Ta₂Au (P4/nmm); vdW-DF-cx; DOS within ~0.2 eV of EF 0.702 states/eV per atom